First-principles data

| Crystal | Space group | Theory | K_0 [GPa] |
|---|---|---|---|
| Se4 Tl3 V1 | I-43m | r²SCAN+rVV10 | 28 |
| MgHgSe2 | Pmn21 | r²SCAN+rVV10 | 51 |
| K1 Pb2 Pd2 | C2/m | DFT (r2SCAN) | 41 |
| AgSnF6 | P-1 | DFT (PBEsol) | 15 |
| Cu2 In1 S3 | Fdd2 | r²SCAN+rVV10 | 82 |
| Cs1 Hg3 Pt1 | Pm-3m | DFT (r2SCAN) | 46 |
| G-phase Hf6Co16Ge7 | - | DFT (r2SCAN) | 187 |
| Ga4 Ge1 Sb2 Te1 | I-4 | DFT (r2SCAN) | 53 |
| La2 O1 Sc2 | P4/mmm | r²SCAN+rVV10 | 63 |
| tolovkite (IrSbS) | P213 | r²SCAN+rVV10 | 158 |
| Ga1 I3 Rb1 | P21/c | DFT (r2SCAN) | 8 |
| Ba2V2O7 | P-1 | DFT (r2SCAN) | 47 |
| Br6 Cd1 Sr2 | P-3 | r²SCAN+rVV10 | 36 |
| Ru5 Si3 | Pbam | DFT (PBEsol) | 276 |
| Co1 Ga2 Hf6 | P-62m | DFT (r2SCAN) | 127 |
| BiMnO3 | Pnma | r²SCAN+U | 150 |
| As1 Te1 Zr1 | Immm | r²SCAN+rVV10 | 71 |
| cubic perovskite BaMoO3 | - | DFT (r2SCAN) | 184 |
| Hf1 P1 Ta2 | I-4 | DFT (r2SCAN) | 200 |
| C1 N3 Ti4 | R-3m | DFT (r2SCAN) | 288 |
| YNi3Si2 | C2/m | DFT (r2SCAN) | 155 |
| Heusler Ni2MnSn | Fm-3m | DFT (r2SCAN) | 153 |
| Ta4Ga2C | C2/m | DFT (r2SCAN) | 194 |
| Al1 Lu3 O6 | R-3 | DFT (r2SCAN) | 177 |